With OFR2, we obtain for tetragonal IrNi₂ (I4/mmm, #139) a density of states within about 0.4 eV of the Fermi level of 1.646 states/eV per atom.
With PBEsol, we obtain for neutral Co_V (next to 1 Co and 13 V) in tetragonal V₈Co (I4/mmm, #139) (27-atom simulation cell) a density of states within about 0.4 eV of the Fermi level of 1.083 states/eV per atom.
With HSE03, we obtain for hexagonal MnNi₃ (P6₃/mmc, #194) (remark: doubtful: the cells may be in different spin or electronic states, so their differences needn't come from the stated change) a density of states within about 0.4 eV of the Fermi level of 0.412 states/eV per atom, a spin polarisation near the Fermi level of -52.05 % and a largest spin moment on one atom of 4.021 μB. In the lab, MnNi3 (phase not stated) shows an ordered moment of 3.2 μB (for Mn, ordered alloy, approximate, neutron diffraction and magnetization).
Calculations on orthorhombic Hf₃Nb₆Al₅Hg (Cmmm, #65) (pair in the close arrangement) with r²SCAN+SOC yield a density of states within about 0.4 eV of the Fermi level of 0.711 states/eV per atom.
With r²SCAN+rVV10, we obtain for orthorhombic MgIrZn₂ (Fmmm, #69) a density of states within about 0.4 eV of the Fermi level of 0.327 states/eV per atom.
Calculations on orthorhombic YPdAl with MS1 yield a density of states within about 0.4 eV of the Fermi level of 0.516 states/eV per atom.
With r²SCAN, we obtain for MgFeSn2O6 (R3) (remark: doubtful: the run may have ended in a false, metastable or unconverged electronic or spin state) a density of states within about 0.4 eV of the Fermi level of 0.285 states/eV per atom, a spin polarisation near the Fermi level of -94.91 % and a largest spin moment on one atom of 3.588 μB.
Calculations on neutral Al_Ni in hexagonal ScNi₂Al₃ (P6₃/mmc, #194) (48-atom simulation cell) with vdW-DF-cx yield a density of states within about 0.4 eV of the Fermi level of 0.437 states/eV per atom.
With rVV10, we obtain for alpha-Ta₂C (P3̄m1, #164) a density of states within about 0.4 eV of the Fermi level of 0.284 states/eV per atom.
Calculations on Zr_Nb (14-fold site) in trigonal Nb₄W₂Mo₃ (P3̄m1, #164) (1 of 16 replaced) with PBEsol (remark: doubtful: the average over energy may be far from the value at the Fermi level itself, and can even change the other way) yield a density of states within about 0.4 eV of the Fermi level of 0.598 states/eV per atom.
With PBEsol, we obtain for monoclinic Mg₂RuCoSb₂ (C2/c, #15) a density of states within about 0.4 eV of the Fermi level of 0.586 states/eV per atom, a spin polarisation near the Fermi level of -0.51 % and a largest spin moment on one atom of 0.479 μB.
With GAM, we obtain for neutral Al_Co (8-fold site) in tetragonal Ru₂Co₃Al₅ (P4/mmm, #123) (40-atom simulation cell) a density of states within about 0.4 eV of the Fermi level of 0.511 states/eV per atom, a spin polarisation near the Fermi level of 0.30 %, a net spin moment of the cell of 0.783 μB and a largest spin moment on one atom of 0.479 μB.
Calculations on Ni substituting for Al (site 1 of 6) in TaNb3Al12 (P2/m) (1 in 24) with r²SCAN yield a density of states within about 0.4 eV of the Fermi level of 0.299 states/eV per atom, a spin polarisation near the Fermi level of -16.56 %, a net spin moment of the cell of 1.347 μB and a largest spin moment on one atom of 0.747 μB.
Calculations on hexagonal PtAg₃ (P6̄m2, #187) with HSE06 yield a density of states within about 0.4 eV of the Fermi level of 0.279 states/eV per atom.
Calculations on Ta_Zr in hexagonal Hf₂Zr₂Al₃ (P6/mmm, #191) (1 of 12 replaced) with HSE06 yield a density of states within about 0.4 eV of the Fermi level of 0.406 states/eV per atom.
With HSE06, we obtain for Ga substituting for Al (6-fold site) in Ca3Mg2Al7 (C2/m) (1 in 21) a density of states within about 0.4 eV of the Fermi level of 0.361 states/eV per atom.
With vdW-DF2, we obtain for Ce_La in tetragonal LaRu₄B₄ (P4₂/n, #86) (1 of 4 replaced) a density of states within about 0.4 eV of the Fermi level of 0.707 states/eV per atom.
Calculations on Cl_Se in trigonal Y₃Se₂ (P3̄m1, #164) (1 of 14 replaced) with HSE06 yield a density of states within about 0.4 eV of the Fermi level of 0.563 states/eV per atom.
Calculations on Cd_Si in orthorhombic PtSi (1 of 16 replaced) with rev-vdW-DF2 yield a density of states within about 0.4 eV of the Fermi level of 0.236 states/eV per atom.
Calculations on a neutral Ag-on-Cu antisite (site 3 of 3) in Ag2Cu3NiSn2 (Pm) (32-atom cell) with r²SCAN+rVV10 yield a density of states within about 0.4 eV of the Fermi level of 0.346 states/eV per atom.
Calculations on Ag5Cu4 (P31m) with rev-vdW-DF2 yield a density of states within about 0.4 eV of the Fermi level of 0.260 states/eV per atom.
Calculations on Zn substituting for Mn in TiMnRuSn (F-43m) (1 in 8) with r²SCAN yield a density of states within about 0.4 eV of the Fermi level of 0.511 states/eV per atom, a spin polarisation near the Fermi level of -65.62 %, a net spin moment of the cell of 6.816 μB and a largest spin moment on one atom of 3.695 μB.
Calculations on cubic Mn₂CoSn (F4̄3m, #216) with AM05 (remark: doubtful) yield a density of states within about 0.4 eV of the Fermi level of 1.005 states/eV per atom, a spin polarisation near the Fermi level of 48.64 % and a largest spin moment on one atom of 2.954 μB.
With r²SCAN, we obtain for Zn_Sn (next to 6 In and 6 Sn) in orthorhombic In₇Sn₅ (Pmm2, #25) (1 of 15 replaced) a density of states within about 0.4 eV of the Fermi level of 0.441 states/eV per atom.
With optB88-vdW, we obtain for Pt4S2Se5Te (P3m1) a density of states within about 0.4 eV of the Fermi level of 0.270 states/eV per atom.
With PBEsol, we obtain for a neutral Ti vacancy in Ti2TaSn (P42/mmc) (32-atom cell) a density of states within about 0.4 eV of the Fermi level of 1.304 states/eV per atom.
Calculations on tetragonal Ba₂Ti₅O₉ (P4/mmm, #123) with WC yield a density of states within about 0.4 eV of the Fermi level of 0.349 states/eV per atom.
Calculations on Cd substituting for Ag (13-fold site) in Ag2Cu3 (P4/nmm) (1 in 16) with r²SCAN+rVV10 yield a density of states within about 0.4 eV of the Fermi level of 0.281 states/eV per atom.
Calculations on Ba_La in hexagonal LaNi₂In (P6₃/mmc, #194) (1 of 8 replaced) with PBEsol yield a density of states within about 0.4 eV of the Fermi level of 0.713 states/eV per atom.
With r²SCAN, we obtain for a neutral Mg vacancy in MgPt6Bi (P4/mmm) (32-atom cell) a density of states within about 0.4 eV of the Fermi level of 0.571 states/eV per atom.
Calculations on AgTaS3 (Cmcm) with HSE12s (remark: doubtful: the average over energy may be far from the value at the Fermi level itself, and can even change the other way) yield a density of states within about 0.4 eV of the Fermi level of 0.011 states/eV per atom.
With PBEsol, we obtain for tetragonal SrInBi₂ (P4/mmm, #123) a density of states within about 0.4 eV of the Fermi level of 0.468 states/eV per atom.